DFT results

| Formula | Symmetry | Case | Method | Remark | EA [eV] | expt. |
|---|---|---|---|---|---|---|
| Al2 As5 Ga3(11-20) surface | #160 | 4.1 Å film | PBE | - | 3.65 | - |
| Ba3ZnP2S | P4/mmm | (110) surface, 9.9 Å film | PBE | - | 2.80 | - |
| In2GaP3 | Imm2 | (010) surface, 6.1 Å film | WC | - | 4.53 | - |
| Na4 S1 Se1(101) surface | #123 | 3.8 Å film | r²SCAN | - | 1.37 | - |
| Nowotny–Juza lithium zinc nitride(110) surface | - | 6.9 Å film | PBE+D3(BJ) | - | 2.35 | - |
| Ga4 S1 Se1 Te2 | #6 | free-standing 2D crystal, 1 layer | PBE | doubtful | 4.10 | - |
| zinc blende aluminum nitride(110) surface | - | 9.3 Å film | PBE | - | 3.07 | AlN (P63mc): electron affinity = 1.9 eV |
| Ag1 Cl1 Li3 P1(11-20) surface | #160 | 10.6 Å film | WC | - | 2.92 | - |
| CsCl-type potassium chloride(110) surface | - | 13.6 Å film | PBE+D4 | - | 1.18 | KCl (Fm-3m): electron affinity = 0.4 eV |
| In4AlP3Sb2 | R3m | (11-20) surface, 6.4 Å film | PBEsol | - | 4.67 | - |
| Pt3 Se8 Zr1 | - | free-standing 2D crystal | PBEsol | - | 4.92 | - |
| β-tin nitride(0001) surface | #176 | 8.6 Å film | HSEsol | - | 5.55 | - |
| 3R-molybdenum diselenide | #160 | free-standing 2D crystal, 2 layers | LDA | doubtful | 4.28 | - |
| SrI2 (strontium iodide) | #62 | (100) surface plane, 12.6 Å film | HSE06@PBE | - | 2.15 | - |
| Bi2 Sb2 Se1 Te5 | #6 | free-standing 2D crystal, 2 layers | r2SCAN+D3(BJ) | doubtful | 4.52 | - |
| S1 Sb6 Sc2 Se1 Te10 | - | free-standing 2D crystal | HSE06 | doubtful | 3.93 | - |
| S3 Se3 Zr2 | #6 | free-standing 2D crystal, 1 layer | LDA | doubtful | 5.02 | - |
| rutile GeO2 | P42/mnm | (100) surface, 17.7 Å film | PBEsol | - | 6.40 | - |
| 3C-silicon carbide(110) surface | #216 | 12.3 Å film, hydrogen-capped | PBEsol | - | 3.35 | - |
| tetragonal platinum(II) sulfide(101) surface | - | 15.3 Å film | PBEsol | - | 5.22 | - |
| Si3H | - | sheet, with Br for the outermost H | TPSS | - | 4.43 | - |
| wurtzite gallium antimonide(10-10) surface | - | 11.4 Å film | PBE | - | 4.08 | GaSb (zinc blende, F-43m): electron affinity = 4.06 eV |
| WMo2S6 | - | sheet | PBEsol | - | 4.17 | - |
| elpasolite Rb2KCrF6(110) surface | - | 9.5 Å film | PW91 | - | 2.22 | - |
| CuPt-type Ga2AsSb(11-20) surface | - | 6.4 Å film | LDA | - | 4.76 | - |
| C1 Si2(100) surface | #44 | 8.0 Å film | PBE | - | 5.04 | - |
| Cd2 S1 Se1(11-20) surface | #156 | 8.6 Å film | HSE06 | - | 3.97 | - |
| Ta2O5 (tantalum pentoxide) | #59 | (010) surface plane, 13.1 Å film | revTPSS | - | 4.51 | Ta2O5 (phase not stated): electron affinity = 3.3 eV |
| Ge1 O4 Ti1(001) surface | #113 | 11.8 Å film | r²SCAN | - | 4.11 | - |
| 2H-WSSe | #186 | free-standing 2D crystal, 2 layers | rSCAN | doubtful | 3.40 | - |
| As3 N1 Si3(0001) surface | #176 | 7.7 Å film | HSE06@PBE | - | 3.96 | - |
| tetragonal TlInSe2 | I4/mcm | (101) surface, 10.4 Å film | r²SCAN | - | 3.44 | - |